Calculated properties

Q: What does DFT (r2SCAN) give for vacancy-mediated migration of Hf in Ti (space group P63/mmc) (replacing titanium, with a titanium-site vacancy as its partner) (remark: a structure wasn't relaxed in its final electronic state)?
A: The local magnetic moment on Hf in the most stable configuration is 0 μB, the defect-induced volume change upon relaxation, lowest-energy state is -1.8 Å³ and the closest Hf-Ti contact in the lowest-energy structure is 2.88 Å.